Relaxed structures from a DFT study of these cases:
- the F-O pair (F off-centre on a vacant Ru site and interstitial O) in Ru (P63/mmc); 96-site supercell
- F off-centre on a vacant Ru site in Ru (P63/mmc); 96-site supercell
- interstitial O in Ru (P63/mmc); 96-site supercell

They can include metastable forms, forms that only their symmetry keeps from distorting, and reference structures, such as a clean host or a free molecule. Many lattices were held, and may come from another functional. Learned potentials proposed many of the starting structures, and made any amorphous part.

A supercell with F in place of Ru and interstitial O (1 F, 1 O and 95 Ru atoms), relaxed in r2SCAN:
97
Lattice="10.8325 0 0 -5.4162 9.3812 0 0 0 12.8055" pbc="T T T"
F 0 1.564 0.075
Ru 2.78 1.563 1.065
Ru 5.416 1.554 1.063
Ru 8.053 1.563 1.065
Ru 4.062 3.909 1.064
Ru 6.771 3.909 1.064
Ru -1.39 3.971 1.065
Ru 1.39 3.971 1.065
Ru 0 6.249 1.071
Ru -2.7 6.259 1.063
Ru 2.7 6.259 1.063
Ru 5.416 6.255 1.064
Ru -4.026 8.537 1.065
Ru 4.026 8.537 1.065
Ru -1.359 8.602 1.071
Ru 1.359 8.602 1.071
O 0 1.564 2.222
Ru 1.428 0.739 3.237
Ru 9.404 0.739 3.237
Ru 4.062 0.781 3.211
Ru 6.771 0.781 3.211
Ru 2.717 3.132 3.192
Ru 5.416 3.129 3.206
Ru 8.115 3.132 3.192
Ru 0 3.212 3.237
Ru -1.353 5.472 3.211
Ru 1.353 5.472 3.211
Ru 4.064 5.471 3.206
Ru 6.769 5.471 3.206
Ru -2.708 7.818 3.211
Ru 0 7.818 3.206
Ru 2.708 7.818 3.211
Ru 5.416 7.807 3.192
Ru 2.712 1.564 5.337
Ru 5.416 1.566 5.341
Ru 8.12 1.564 5.337
Ru -1.357 3.912 5.337
Ru 1.357 3.912 5.337
Ru 4.062 3.909 5.339
Ru 6.771 3.909 5.339
Ru -2.71 6.253 5.341
Ru 0 6.256 5.342
Ru 2.71 6.253 5.341
Ru 5.416 6.255 5.339
Ru -4.06 8.595 5.337
Ru -1.352 8.598 5.342
Ru 1.352 8.598 5.342
Ru 4.06 8.595 5.337
Ru 0 1.564 5.368
Ru 1.358 0.78 7.479
Ru 4.063 0.782 7.468
Ru 6.77 0.782 7.468
Ru 9.475 0.78 7.479
Ru 0 3.131 7.479
Ru 2.71 3.128 7.479
Ru 5.416 3.13 7.469
Ru 8.123 3.128 7.479
Ru -1.355 5.472 7.468
Ru 1.355 5.472 7.468
Ru 4.065 5.471 7.469
Ru 6.767 5.471 7.469
Ru -2.708 7.817 7.468
Ru 0 7.818 7.47
Ru 2.708 7.817 7.468
Ru 5.416 7.816 7.479
Ru 0 1.564 9.628
Ru 2.718 1.561 9.595
Ru 5.416 1.564 9.598
Ru 8.114 1.561 9.595
Ru -1.357 3.919 9.595
Ru 1.357 3.919 9.595
Ru 4.062 3.909 9.604
Ru 6.77 3.909 9.604
Ru -2.709 6.254 9.598
Ru 0 6.257 9.598
Ru 2.709 6.254 9.598
Ru 5.416 6.254 9.604
Ru -4.055 8.592 9.595
Ru -1.351 8.598 9.598
Ru 1.351 8.598 9.598
Ru 4.055 8.592 9.595
Ru 1.458 0.722 11.699
Ru 9.375 0.722 11.699
Ru 4.064 0.78 11.727
Ru 6.769 0.78 11.727
Ru 2.707 3.126 11.746
Ru 5.416 3.128 11.731
Ru 8.125 3.126 11.746
Ru 0 3.247 11.699
Ru -1.354 5.474 11.727
Ru 1.354 5.474 11.727
Ru 4.063 5.472 11.731
Ru 6.769 5.472 11.731
Ru -2.706 7.817 11.727
Ru 0 7.818 11.739
Ru 2.706 7.817 11.727
Ru 5.416 7.819 11.746

A supercell with F in place of Ru and interstitial O (1 F, 1 O and 95 Ru atoms), relaxed in r2SCAN:
97
Lattice="10.8325 0 0 -5.4162 9.3812 0 0 0 12.8055" pbc="T T T"
F 0 1.564 0.385
Ru 2.793 1.58 1.046
Ru 8.04 1.58 1.046
Ru -1.41 3.974 1.046
Ru 1.41 3.974 1.046
Ru -4.034 8.518 1.046
Ru 4.034 8.518 1.046
Ru 5.416 1.556 1.059
Ru 4.065 3.911 1.058
Ru 6.767 3.911 1.058
Ru -2.702 6.258 1.059
Ru 0 6.263 1.062
Ru 2.702 6.258 1.059
Ru 5.416 6.251 1.058
Ru -1.347 8.595 1.062
Ru 1.347 8.595 1.062
Ru 1.523 0.684 3.041
Ru 9.31 0.684 3.041
Ru 0 3.322 3.041
Ru 4.073 0.787 3.211
Ru 6.759 0.787 3.211
Ru 2.709 3.128 3.188
Ru 5.416 3.125 3.209
Ru 8.123 3.128 3.188
Ru -1.364 5.479 3.211
Ru 1.364 5.479 3.211
Ru 4.061 5.473 3.209
Ru 6.772 5.473 3.209
Ru -2.707 7.805 3.211
Ru 0 7.818 3.211
Ru 2.707 7.805 3.211
Ru 5.416 7.816 3.188
O 0 1.564 3.743
Ru 5.416 1.565 5.341
Ru 4.058 3.906 5.333
Ru 6.775 3.906 5.333
Ru 0 6.246 5.334
Ru -2.709 6.253 5.341
Ru 2.709 6.253 5.341
Ru 5.416 6.26 5.333
Ru -1.361 8.604 5.334
Ru 1.361 8.604 5.334
Ru 2.71 1.557 5.358
Ru 8.122 1.557 5.358
Ru -1.35 3.914 5.358
Ru 1.35 3.914 5.358
Ru -4.055 8.601 5.358
Ru 4.055 8.601 5.358
Ru 0 1.564 5.654
Ru 1.403 0.754 7.536
Ru 4.06 0.785 7.474
Ru 6.773 0.785 7.474
Ru 9.43 0.754 7.536
Ru 2.712 3.129 7.477
Ru 5.416 3.131 7.468
Ru 8.12 3.129 7.477
Ru 0 3.184 7.536
Ru -1.356 5.469 7.474
Ru 1.356 5.469 7.474
Ru 4.065 5.471 7.468
Ru 6.767 5.471 7.468
Ru -2.712 7.818 7.474
Ru 0 7.818 7.456
Ru 2.712 7.818 7.474
Ru 5.416 7.813 7.477
Ru 0 1.564 9.625
Ru 2.718 1.563 9.621
Ru 5.416 1.565 9.597
Ru 8.114 1.563 9.621
Ru -1.359 3.918 9.621
Ru 1.359 3.918 9.621
Ru 4.063 3.909 9.606
Ru 6.77 3.909 9.606
Ru -2.71 6.253 9.597
Ru 0 6.259 9.588
Ru 2.71 6.253 9.597
Ru 5.416 6.253 9.606
Ru -4.057 8.591 9.621
Ru -1.35 8.597 9.588
Ru 1.35 8.597 9.588
Ru 4.057 8.591 9.621
Ru 1.405 0.752 11.734
Ru 4.07 0.776 11.727
Ru 6.762 0.776 11.727
Ru 9.427 0.752 11.734
Ru 2.711 3.129 11.74
Ru 5.416 3.127 11.731
Ru 8.121 3.129 11.74
Ru 0 3.186 11.734
Ru -1.353 5.482 11.727
Ru 1.353 5.482 11.727
Ru 4.062 5.472 11.731
Ru 6.77 5.472 11.731
Ru -2.699 7.814 11.727
Ru 0 7.818 11.723
Ru 2.699 7.814 11.727
Ru 5.416 7.814 11.74

A supercell with F in place of Ru and interstitial O (1 F, 1 O and 95 Ru atoms), relaxed in r2SCAN:
97
Lattice="10.8325 0 0 -5.4162 9.3812 0 0 0 12.8055" pbc="T T T"
F 0 1.523 0.379
Ru 5.416 6.09 0.946
Ru -3.875 8.679 0.947
Ru 3.875 8.679 0.947
Ru 2.743 1.564 1.075
Ru 5.416 1.559 1.066
Ru 8.089 1.564 1.075
Ru -1.375 3.943 1.082
Ru 1.375 3.943 1.082
Ru 4.054 3.917 1.065
Ru 6.778 3.917 1.065
Ru -2.694 6.25 1.056
Ru 0 6.258 1.071
Ru 2.694 6.25 1.056
Ru -1.337 8.586 1.068
Ru 1.337 8.586 1.068
O 5.416 7.861 1.699
Ru 1.36 0.804 3.243
Ru 4.062 0.78 3.205
Ru 6.77 0.78 3.205
Ru 9.472 0.804 3.243
Ru 0 3.093 3.191
Ru 2.708 3.122 3.188
Ru 5.416 3.136 3.201
Ru 8.124 3.122 3.188
Ru -1.359 5.484 3.205
Ru 1.359 5.484 3.205
Ru 4.065 5.469 3.225
Ru 6.767 5.469 3.225
Ru -2.702 7.822 3.224
Ru 0 7.821 3.209
Ru 2.702 7.822 3.224
Ru 5.416 7.833 3.574
Ru 0 1.572 5.337
Ru 2.704 1.561 5.333
Ru 5.416 1.566 5.329
Ru 8.128 1.561 5.333
Ru -1.345 3.909 5.322
Ru 1.345 3.909 5.322
Ru 4.059 3.911 5.334
Ru 6.774 3.911 5.334
Ru 0 6.25 5.331
Ru -1.354 8.599 5.338
Ru 1.354 8.599 5.338
Ru -2.703 6.25 5.351
Ru 2.703 6.25 5.351
Ru 5.416 6.187 5.41
Ru -4.002 8.638 5.412
Ru 4.002 8.638 5.412
Ru 1.357 0.795 7.483
Ru 4.064 0.784 7.463
Ru 6.769 0.784 7.463
Ru 9.475 0.795 7.483
Ru 0 3.13 7.471
Ru 2.705 3.127 7.459
Ru 5.416 3.126 7.461
Ru 8.128 3.127 7.459
Ru -1.35 5.466 7.472
Ru 1.351 5.466 7.472
Ru 4.053 5.462 7.482
Ru 6.779 5.462 7.482
Ru -2.695 7.812 7.482
Ru 0 7.816 7.468
Ru 2.695 7.812 7.482
Ru 5.416 7.821 7.473
Ru 0 1.568 9.595
Ru 2.719 1.563 9.602
Ru 5.416 1.562 9.59
Ru 8.113 1.563 9.602
Ru -1.348 3.906 9.612
Ru 1.348 3.906 9.612
Ru 4.058 3.897 9.596
Ru 6.774 3.897 9.596
Ru -2.702 6.246 9.594
Ru 2.702 6.246 9.594
Ru 5.416 6.248 9.6
Ru 0 6.251 9.598
Ru -4.052 8.599 9.603
Ru -1.345 8.6 9.596
Ru 1.345 8.6 9.596
Ru 4.052 8.599 9.603
Ru 1.404 0.783 11.677
Ru 4.072 0.783 11.725
Ru 6.76 0.783 11.725
Ru 9.429 0.783 11.677
Ru 2.71 3.125 11.747
Ru 5.416 3.12 11.725
Ru 8.123 3.125 11.747
Ru 0 3.16 11.732
Ru -1.35 5.468 11.725
Ru 1.35 5.468 11.725
Ru 4.042 5.454 11.702
Ru 6.791 5.454 11.702
Ru -2.676 7.804 11.7
Ru 0 7.814 11.726
Ru 2.676 7.804 11.7
Ru 5.416 7.824 11.706
